{"formula": "triclinic ordered Hf4.5Ti0.5N2", "sg": "P-1, #2", "case": "short dopant–dopant distance", "xc": "GGA-PBEsol", "N(E) within ~0.4 eV of E_F [states/eV per atom]": 0.588, "energy of the pair relative to the two isolated defects [eV]": -0.034}
{"formula": "hexagonal SrGa5", "sg": "P6/mmm, #191", "case": "(11-20) face, 6.8-Å-thick slab", "xc": "GGA-PBEsol", "calculated E_gap [eV]": 0.00}
{"formula": "tetragonal LaAu2Ge2", "sg": "I4/mmm, #139", "case": "neutral Au vacancy defect (VAu), supercell size: 25 atoms, reference: pure elements", "xc": "HSE", "remark": "doubtful: it includes the strain energy of another functional's geometry", "defect formation enthalpy ΔH_f [eV]": 0.72}
{"formula": "tetragonal YRhAu2", "sg": "I4/mmm, #139", "xc": "LDA", "lowest zone-center optical phonon frequency (negative if imaginary) [cm^-1]": 90.77}
{"formula": "hexagonal La3HfSb5", "sg": "P63/mcm, #193", "case": "Ca incorporated on the La sublattice (CaLa), 1-in-12 replacement", "xc": "MACE-MPA-0 (machine-learned potential)", "substitution energy E_sub [eV]": 1.09}
{"formula": "monoclinic TaW3S3Se5", "sg": "Pm, #6", "case": "neutral Se-on-S antisite defect (SeS) (site 1 of 3), cell size N_atoms = 24", "xc": "r2SCAN+rVV10", "N(E) within ~0.4 eV of E_F [states/eV per atom]": 0.272}
{"formula": "AuSbOS", "sg": "P21", "xc": "HSE", "length of lattice vector a [Å]": 5.885, "b [Å]": 5.412, "cell length c [Å]": 12.23}
{"formula": "LN-type ZnTiO3", "case": "Cr incorporated on the Ti sublattice (CrTi), 1-in-8 replacement", "xc": "CAM-B3LYP", "calculated largest gap near E_F [eV]": 5.812, "calculated E_LUMO − E_HOMO [eV]": 5.812, "net μ_spin per cell [Bohr magnetons]": 2, "maximum local spin moment [Bohr magnetons]": 1.723, "expt.": "undoped ZnTiO3 (R-3): band gap 3.1 eV"}
{"formula": "tetragonal Hf2Si", "sg": "I4/mcm, #140", "case": "Cu incorporated on the Hf sublattice (CuHf), 1-in-16 replacement", "xc": "r²SCAN", "substitution energy E_sub [eV]": 2.82}
{"formula": "triclinic In2Ga2P3Sb", "sg": "P1, #1", "case": "neutral P vacancy defect (VP) (next to 3 Ga and 1 In), cell size N_atoms = 32", "xc": "GGA-PBEsol", "calculated E_LUMO − E_HOMO [eV]": 0.000}
{"formula": "tetragonal ordered ScSe0.8S0.2", "sg": "I4/m, #87", "case": "neutral Sc vacancy defect (VSc) (next to 2 S and 4 Se), supercell size: 30 atoms, reference: pure elements", "xc": "GGA-PBEsol", "defect formation enthalpy ΔH_f [eV]": 1.13}
{"formula": "UPt3", "sg": "P63/mmc", "case": "(0001) surface, 5.0 Å film", "xc": "PBEsol+SOC", "remark": "doubtful", "net magnetization [Bohr magnetons per atom]": 0.26}
{"formula": "monoclinic Y8IrZn2", "sg": "C2/m, #12", "xc": "N12", "remark": "doubtful: it includes the strain energy of another functional's geometry", "formation energy from the elements [eV atom⁻¹]": -0.24}
{"formula": "orthorhombic ordered LaSe0.5S1.5", "sg": "Imm2, #44", "xc": "r²SCAN", "volume [Å3/atom]": 27.2}
{"formula": "triclinic Sn2HgBi2", "sg": "P-1, #2", "case": "(001) face, 17.2-Å-thick slab", "xc": "optB86b-vdW", "remark": "doubtful: it includes the strain energy of another functional's geometry", "surface energy σ [J/m^2]": 0.66}
{"formula": "Ag2ZnSiS4", "sg": "Pmn21", "case": "(010) surface, 13.8 Å film", "xc": "GGA-PBEsol", "calculated smallest direct gap [eV]": 1.579, "expt.": "bulk Ag2ZnSiS4 (Pc): optical gap 3.28 eV"}
{"formula": "monoclinic LaY5As6", "sg": "C2/m, #12", "case": "neutral He interstitial (He_i), supercell size: 36 atoms, reference: pure elements", "xc": "N12", "remark": "doubtful: it includes the strain energy of another functional's geometry", "defect formation enthalpy ΔH_f [eV]": 1.56}
{"formula": "Ti2InN", "sg": "P63/mmc", "case": "(10-10) surface, 5.3 Å film", "xc": "HSE", "remark": "doubtful: it includes the strain energy of another functional's geometry", "surface energy σ [J/m^2]": 2.10}
{"formula": "galena (PbS)", "case": "Re incorporated on the Pb sublattice (RePb), 1-in-16 replacement", "xc": "GGA-PBEsol", "length of lattice vector a [Å]": 5.858, "mean distance between the dopant and its 6 nearest neighbours [Å]": 2.455, "atomic volume change ΔΩ/Ω_0 [%]": -2.282}
{"formula": "orthorhombic BaLaCuS2Se", "sg": "Cmcm, #63", "case": "neutral Ba vacancy defect (VBa), supercell size: 36 atoms, reference: pure elements", "xc": "GGA-PBEsol", "remark": "doubtful", "defect formation enthalpy ΔH_f [eV]": 6.02}
{"formula": "CuSiO3", "sg": "Pmma", "xc": "r2SCAN-L", "remark": "not the ground state", "maximum local spin moment [Bohr magnetons]": 0.668}
{"formula": "hexagonal BaSr2Ag6", "sg": "P6/mmm, #191", "case": "Li incorporated on the Ag sublattice (LiAg), 1-in-18 replacement", "xc": "HSE", "N(E) within ~0.4 eV of E_F [states/eV per atom]": 0.366}
{"formula": "rhombohedral Sb3Se2", "sg": "R-3m, #166", "case": "neutral Sb vacancy defect (VSb) (3-fold site), cell size N_atoms = 35", "xc": "rVV10", "N(E) within ~0.4 eV of E_F [states/eV per atom]": 0.475}
{"formula": "orthorhombic ordered MgS0.2Se0.8", "sg": "Immm, #71", "case": "(010) face, 5.4-Å-thick slab", "xc": "vdW-DF", "conduction band minimum below the vacuum level [eV]": 2.81}